First-principles data

cubic CaAg6O8 in Fm-3m | r²SCAN | computed band gap: 0.00 eV
monoclinic Li2PdRh2O6 in C2/m | HSE | computed band gap: 1.95 eV
tetragonal CaAu3Sn in P4/nmm | r²SCAN | computed band gap: 0.00 eV
tetragonal Y5Sc4Rh4 in I4/m | r²SCAN | computed band gap: 0.00 eV
C8H2Br4S2 in C2/c | HSE | computed band gap: 3.29 eV
orthorhombic YSnBi in Cmcm | r2SCAN+rVV10 | computed band gap: 0.00 eV
Ag4SnBi in F-43m | r²SCAN | computed band gap: 0.00 eV
monoclinic TlUTe2Br in P21/m | HSE | computed band gap: 1.42 eV
HfCu2Zn4 in I4/mmm | r²SCAN | computed band gap: 0.00 eV
tetragonal Cs2NpSe4 in I4/mmm | HSE | computed band gap: 0.00 eV
orthorhombic Li5YS4 in Immm | HSE | computed band gap: 3.40 eV
cubic ScAuZn2 in Fm-3m | r²SCAN | computed band gap: 0.00 eV
orthorhombic NpZr2F11 in Ibam | r2SCAN+U | computed band gap: 2.29 eV
triclinic UTa2OS6Cl6 in P-1 | HSE | computed band gap: 2.86 eV
tetragonal Sc9Mg5Ni4 in P4/mmm | r²SCAN | computed band gap: 0.00 eV
K3Ag2MnCl9 in P-3m1 | HSE | computed band gap: 0.00 eV